{"formula": "Sr2Hf3O8", "sg": "C2/m", "xc": "HSE", "lattice constant a [Å]": 11.86, "lattice constant b [Å]": 6.519, "lattice constant c [Å]": 5.457}
{"formula": "MgCrFe2B4", "sg": "Pmmm", "case": "C substituting for B (3-fold site), 1 in 16", "xc": "r²SCAN", "remark": "doubtful", "lattice constant a [Å]": 2.989, "lattice constant b [Å]": 2.927, "lattice constant c [Å]": 8.404, "mean distance from the doped site to its 3 nearest neighbours [Å]": 1.686, "change in volume per atom [%]": 1.835}
{"formula": "Pb6S5", "sg": "C2/m", "xc": "GGA-PBEsol", "lattice constant a [Å]": 7.080, "lattice constant b [Å]": 12.29, "lattice constant c [Å]": 7.160, "density [g/cm³]": 7.928, "mean distance to the nearest neighbour [Å]": 2.910, "β of the conventional cell [°]": 109.3}
{"formula": "ordered Sn0.25Ge0.75", "sg": "R-3, #148", "xc": "r²SCAN", "lattice constant a [Å]": 10.40, "lattice constant c [Å]": 6.066, "density [g/cm³]": 5.906, "mean distance to the nearest neighbour [Å]": 2.519, "shortest distance between two atoms [Å]": 2.454}
{"formula": "Nb2MoAl3N6", "sg": "P3m1", "xc": "r²SCAN", "lattice constant a [Å]": 3.098, "lattice constant c [Å]": 16.80}
{"formula": "rutile vanadium(IV) oxide", "case": "P_{V} center, substitution level 1/8", "xc": "r²SCAN", "lattice constant a [Å]": 4.483, "lattice constant c [Å]": 2.824, "mean distance from the doped site to its 6 nearest neighbours [Å]": 1.726, "change in volume per atom [%]": -2.691}
{"formula": "ScGeSbTe4", "sg": "Cm, #8", "case": "Sn_{Ge} center (site 1 of 2), doped with 25% tin", "xc": "HSE", "lattice constant a [Å]": 13.75, "lattice constant b [Å]": 6.009, "mean distance from the doped site to its 6 nearest neighbours [Å]": 3.133}
{"formula": "Ba2CoAgN", "sg": "P4/mmm, #123", "case": "Zn_{Co} center, substitution level 1/6", "xc": "r²SCAN", "lattice constant a [Å]": 5.813, "lattice constant c [Å]": 3.563, "mean distance from the doped site to its 2 nearest neighbours [Å]": 1.878, "change in volume per atom [%]": 1.593}
{"formula": "PdNi2InSb", "sg": "P3m1, #156", "xc": "r²SCAN", "lattice constant a [Å]": 4.200, "lattice constant c [Å]": 5.354}
{"formula": "LaAu2Ge2", "sg": "Fmmm", "xc": "GGA-PBEsol", "lattice constant a [Å]": 6.272, "lattice constant b [Å]": 6.246, "lattice constant c [Å]": 10.40, "density [g/cm³]": 11.06, "mean distance to the nearest neighbour [Å]": 2.696, "mean distance from La to its 16 nearest neighbours [Å]": 3.388}
{"formula": "ZrTi2V3C6", "sg": "C2/m, #12", "case": "Mo_{Ti} center, substitution level 1/4", "xc": "r²SCAN", "lattice constant a [Å]": 15.80, "lattice constant b [Å]": 3.047, "lattice constant c [Å]": 5.276, "mean distance from the doped site to its 6 nearest neighbours [Å]": 2.179, "change in volume per atom [%]": 0.133}
{"formula": "Sr5CaO6", "sg": "C2/m, #12", "case": "Y_{Sr} center (site 2 of 3), doped with 5% yttrium", "xc": "r²SCAN", "lattice constant a [Å]": 6.230, "lattice constant b [Å]": 10.79, "lattice constant c [Å]": 6.217, "mean distance from the doped site to its 6 nearest neighbours [Å]": 2.352, "change in volume per atom [%]": -1.039}
{"formula": "Mo4MgAl19", "sg": "C2, #5", "case": "dopants on mutually distant sites", "xc": "r²SCAN", "lattice constant a [Å]": 16.91, "lattice constant b [Å]": 9.765, "lattice constant c [Å]": 8.894, "shortest distance between the two Mg atoms [Å]": 4.702}
{"formula": "TaNb2WS8", "sg": "P-6m2, #187", "case": "P_{S} center (site 3 of 4), substitution level 1/32", "xc": "r2SCAN+D3(BJ)", "remark": "doubtful: the cells may differ in a second way, such as a distortion that only some of them made, so their differences needn't come from the stated change", "lattice constant a [Å]": 3.292, "mean distance from the doped site to its 3 nearest neighbours [Å]": 2.439, "change in volume per atom [%]": 0.055}
{"formula": "Sr5Al5Sn", "sg": "P-6m2, #187", "case": "Hg_{Al} center (3-fold site), substitution level 1/20", "xc": "r²SCAN", "lattice constant a [Å]": 5.840, "lattice constant c [Å]": 10.78, "mean distance from the doped site to its 3 nearest neighbours [Å]": 2.788, "change in volume per atom [%]": 0.186}
{"formula": "HfTa2NbC4", "sg": "Pmm2", "xc": "r²SCAN", "lattice constant a [Å]": 3.185, "lattice constant b [Å]": 4.504, "lattice constant c [Å]": 6.387}
{"formula": "Au7ZnIn2Sb2", "sg": "Fmmm", "case": "Pt substituting for Au (6-fold site), 1 in 14", "xc": "r²SCAN", "lattice constant a [Å]": 5.608, "lattice constant b [Å]": 5.609, "lattice constant c [Å]": 33.25, "mean distance from the doped site to its 6 nearest neighbours [Å]": 2.759, "change in volume per atom [%]": -0.718}
{"formula": "BaNb7O9", "sg": "P4/mmm, #123", "case": "Ag_{Nb} center (site 3 of 3), doped with 7.14% silver", "xc": "r²SCAN", "lattice constant a [Å]": 4.193, "lattice constant c [Å]": 12.58, "mean distance from the doped site to its 4 nearest neighbours [Å]": 2.323, "change in volume per atom [%]": 0.686}
{"formula": "BeSnPBi", "sg": "Cc, #9", "xc": "HSE", "lattice constant a [Å]": 8.235, "lattice constant b [Å]": 8.236, "lattice constant c [Å]": 7.034, "density [g/cm³]": 6.244, "mean distance to the nearest neighbour [Å]": 2.361, "mean distance from Bi to its 2 nearest neighbours [Å]": 2.549}
{"formula": "alpha-lithia", "case": "P_{Li} center, substitution level 1/32", "xc": "GGA-PBEsol", "lattice constant a [Å]": 4.678, "change in volume per atom [%]": 5.871}
{"formula": "copper zinc tin sulfide", "sg": "I-42m, #121", "case": "Ti_{Cu} center, substitution level 1/8", "xc": "r²SCAN", "lattice constant a [Å]": 5.458, "lattice constant c [Å]": 10.93, "mean distance from the doped site to its 4 nearest neighbours [Å]": 2.400, "change in volume per atom [%]": 2.748}
{"formula": "NaZnP", "sg": "P6_3/mmc, #194", "case": "Ga_{Zn} center, substitution level 1/8", "xc": "r²SCAN", "lattice constant a [Å]": 4.005, "lattice constant c [Å]": 8.721, "mean distance from the doped site to its 3 nearest neighbours [Å]": 2.340, "change in volume per atom [%]": 1.532}
{"formula": "Ti2InN", "sg": "P63/mmc", "case": "Hf substituting for In, 25% Hf", "xc": "r²SCAN", "lattice constant a [Å]": 3.060, "lattice constant c [Å]": 14.23, "mean distance from the doped site to its 12 nearest neighbours [Å]": 3.085, "change in volume per atom [%]": 0.847}
{"formula": "MgHgSi2P4", "sg": "I-4, #82", "xc": "r²SCAN", "lattice constant a [Å]": 5.674, "lattice constant c [Å]": 10.43}